{"formula": "monoclinic zirconium dioxide", "sg": "P21/c", "case": "C replacing O neighboring Si replacing Zr, charge +3, spin 1/2, on the O site with 3 Zr at a mean 2.09 Å, about C1 symmetry, nucleus: Zr with 7 O at 2.05 to 2.46 Å, 3.21 Å from the atom with the most spin", "xc": "PBEsol on HSE06 geometries", "quadrupole coupling eQVzz/h of ⁹¹Zr [MHz]": -37.4, "net spin on the atom (in its Voronoi cell) [electrons]": 0.017}